formula & system & method & remark & transition level above valence band of amorphous InGaZn4O7 (+2/+1) [eV] \\
\hline
an O vacancy with added 2 F near the interface of amorphous Al2O3 on amorphous InGaZn4O7 & 1.9 Å into the amorphous Al2O3 from interface 1 & TASK & one site in one model; one charge is only metastable; the glass itself may hold the carrier; involves a charge at which the stack's own anions bond to each other; the same calculation in HSE06 missed its lab check & -0.80 \\
regular O atom (as a self-trapping site) near the interface of amorphous HfO2 on amorphous InGaZn4O7 & 3-coordinated site (all Hf) in amorphous HfO₂, 3.6 Å away from interface 2 & HISS & one site in one model; not converged with the cell's size; the same calculation in HSE06 missed its lab check & 1.33 \\